Simulation summary

DFT-HSE06 gives the gallium-arsenic pair (GaAs–AsGa) in zinc-blende gallium monoarsenide (charge -1, spin 1/2, about C3v symmetry, nucleus: As with 4 Ga at 2.45 to 2.46 Å, 3.93 Å from the atom with the most spin, mean of 6 alike) (remark: this charge is never the stable one; rough, as it's sensitive to the k-mesh) a quadrupole coupling eQVzz/h of ⁷⁵As of 5.60 MHz and a field-gradient asymmetry η of 0.43.